| Crystal | Symmetry | Case | Theory | Remark | Surface energy [J m⁻²] |
|---|---|---|---|---|---|
| LaZnPS | R-3m | (11-20) surface plane, 4.3 Å film | r2SCAN | - | 0.51 |
| BaNiSi | P4/nmm | (100) surface plane, 6.0 Å film | r2SCAN | - | 0.81 |
| Ta<sub>2</sub>Mo<sub>5</sub> | R-3m | (0001) surface plane, 12.8 Å film | r2SCAN | - | 3.11 |
| FeIn<sub>2</sub>Se<sub>4</sub> | I-42m | (101) surface plane, 5.1 Å film | r2SCAN+rVV10 | doubtful: it includes the strain energy of another functional's geometry | 0.45 |
| Co<sub>2</sub>NiCu<sub>3</sub> | P3m1 | (11-20) surface plane, 3.7 Å film | SevenNet-0 (machine-learned potential) | - | 1.93 |
| Mg<sub>5</sub>Rh<sub>4</sub>Ga<sub>2</sub> | P-1 | (001) surface plane, 22.4 Å film | HISS | doubtful: it includes the strain energy of another functional's geometry | 1.74 |
| Pd<sub>2</sub>Ni<sub>3</sub> | R-3m | (10-11) surface plane, 6.8 Å film | vdW-DF2 | doubtful: it includes the strain energy of another functional's geometry | 1.16 |
| BiIn2GaS6 | P21/m | (010) surface, 3.8 Å film | HSE06 | - | 0.12 |
| Zr<sub>2</sub>Rh<sub>2</sub>Au | P4/mbm | (100) surface plane, 7.3 Å film | optB86b-vdW | doubtful: it includes the strain energy of another functional's geometry | 2.11 |
| TaW2Mo8 | C2/m | (110) surface, 8.3 Å film | LDA | doubtful: it includes the strain energy of another functional's geometry | 3.61 |
| Ni<sub>5</sub>Si | P-62m | (10-10) surface plane, 14.7 Å film | r2SCAN+rVV10 | doubtful: it includes the strain energy of another functional's geometry | 2.96 |
| Nb<sub>2</sub>W<sub>2</sub>Mo | Fmm2 | (010) surface plane, 6.8 Å film | LDA | doubtful: it includes the strain energy of another functional's geometry | 3.37 |